First-principles data

Q: What does r2SCAN give for the (3 1 1) surface of ThB6 (thorium hexaboride) (Pm-3m, No. 221) (film 6.2 angstroms in thickness)?
A: The DOS near EF (about ±0.2 eV) is 0.281 states/eV per atom.

Task: estimate the PBE result for the (010) surface of Ta2NbCN2 (Amm2) (13.8 Å film).
Answer: average nearest-neighbor distance 2.072 Å, film thickness t from the outermost nuclear positions 12.92 Å and minimum nearest-neighbour distance 1.970 Å

Task: estimate the PBEsol+D3(BJ)-ATM result for a two-dimensional (2D) nanosheet of WSSe (R3m, No. 160) (1 monolayer).
Answer: heat of formation -0.7 eV/atom

Q: What does WC give for Ga3AlIn2N6 (P31m, No. 157)?
A: The conduction-band effective mass is 0.13 m_0.

Q: What does PBEsol give for the (1 1 0) surface of ordered chalcopyrite zinc tin phosphide (film 8.0 angstroms in thickness)?
A: The γ_surf is 0.8 J m-2.

Task: estimate the PBE result for the (100) surface of CuAl6 (C2/m) (8.9 Å film).
Answer: γ_surf 1.0 J m-2

Task: estimate the PBEsol result for AlIn3Ga4Sb8 (Cm, No. 8).
Answer: average distance between In and its 4 nearest neighbours 2.787 Å and average distance between Al and its 4 nearest neighbours 2.690 Å

Q: What does PBEsol give for CsPbBr2Cl (P4/mmm)?
A: The directionally averaged hole effective mass (harmonic mean) is 0.141 m_0, the VRH shear modulus G is 9.23 GPa, the E_Hill is 24.41 GPa, the largest normal-mode wavenumber at the simulation cell's Brillouin-zone center is 122.3 1/cm, the VRH Poisson's ratio is 0.323 and the polycrystalline longitudinal sound velocity is 2.775 km s⁻¹.